HISS predicts that carbon substituting for oxygen complexed with the hydrogen interstitial (C_O–Hᵢ) in monoclinic hafnium oxide in P2₁/c (on the O site with 3 Hf neighbours at a mean 2.08 Å, net spin 0 μB at charge +1 and 1 μB at charge 0) (remark: it has rearranged away from the named sites; a lower electronic state was found; one charge is never the lowest (negative U); one vibration describes it poorly; such values missed their lab check) has a Huang–Rhys factor in charge state +1, starting from the geometry of charge state 0 of 33, a 1D effective phonon energy ħΩ, charge +1, +1/0 CCD of 75 meV and a 1D effective phonon energy ħΩ, charge 0, +1/0 CCD of 51 meV. dielectric-dependent range-separated hybrid r2SCAN gives CO on Se's site in free-standing monolayer 2H-MoSe2 (remark: the defect holds the carrier little better than the perfect sheet does; such values missed their lab check) an E(-/2-) - E_VBM of 2.56 eV, an E_CBM - E(-/2-) of -0.12 eV and a vacuum-aligned ε(-1/-2) of -3.43 eV. r2SCAN gives the 10 O atoms (those within 4 Å of the defect) at an O vacancy (charge +2; the missing O was bonded to 1 Ga and 2 Zn; nearest metals Zn at 2.1 Å, Zn at 3.1 Å, Zn at 3.3 Å, Zn at 3.4 Å and In at 3.4 Å) in amorphous InGaZnO4 of low density (5.24 g/cm³) (remark: not checked against measurements; a learned potential made the glass; includes a lasting rearrangement of the glass; without the cell's charged background, about 0.2 eV higher per unit of positive charge) a mean initial-state O 1s core-level shift (CLS) in binding energy vs. the same atoms without the defect of 0.41 eV. HSE06 gives arsenic substituting for nitrogen complexed with the gallium vacancy (AsN–VGa) in wurtzite gallium nitride (charge -2, spin 1/2, about Cs symmetry, nucleus: Ga with 3 N at 1.95 to 1.97 Å and 1 As at 2.36 Å, 2.36 Å from the atom with the most spin, mean of 2 alike) (remark: the isotropic part lacks core polarization) a gallium-69 hyperfine parameter along the principal axis of weakest coupling of 70.2 MHz, a gallium-69 hyperfine parameter along the principal axis of second-strongest coupling of 71.0 MHz and a largest-magnitude principal value of the ⁶⁹Ga hyperfine tensor of 107 MHz. optB88-vdW//rev-vdW-DF2 gives the elementary step MoO₂I₂* + B* → MoO₂I* + BI* on Mo(321) (remark: the same calculation in rev-vdW-DF2 missed its lab check; only an estimate, as no saddle converged; the top lies below the separated reactants or products) an activation energy relative to the separately adsorbed reactants of 0.43 eV. PBEsol on rescaled r2SCAN geometries (VASP) predicts that interstitial Na at the (111) extrinsic stacking fault in germanium (Ge) in Fd-3m (charge +1) (remark: not checked against measurements) has a ΔE_seg (most stable site in or adjacent to the fault, < 0 if bound) of -0.515 eV. rev-vdW-DF2 gives SiCl₂I₂ on the Si-terminated (10-12) surface of TaSi₂ (remark: this method missed its lab check) an adsorption energy ΔE_ads (exothermic negative) of -0.60 eV and a ΔE_form (ref. HCl(g), SiH₄(g), HI(g), H₂(g)) of -3.46 eV. r2SCAN-D4/SMD//B3LYP-D4 gives the aqueous cleavage of the Ge-Ge bond of Ge(GeH3)(OH)2-GeH3 (a cluster model of germanium) by two HF (3 further explicit waters, etchant at 1 mol/L, its parts already together, associative path) (remark: this method missed its lab check; a lower path may exist; ωB97M-V's barriers for Ge and SiGe are far above those from measured etch rates) an overall free-energy barrier ΔG‡ (25 °C, largest climb from the reactants or any earlier minimum) of 135.2 kJ mol⁻¹ and a log10(k_Eyring/s⁻¹) per bond at 25 °C with 1 mol/L pre-associated etchant of -10.9.